First-principles data

r2SCAN+rVV10 predicts that Ag8 Au1 Te6 (space group R3̄) has a Te 5p orbital occupancy per atom of 4.5 and an occupied Te 5p band centre relative to EF of -2.89 eV.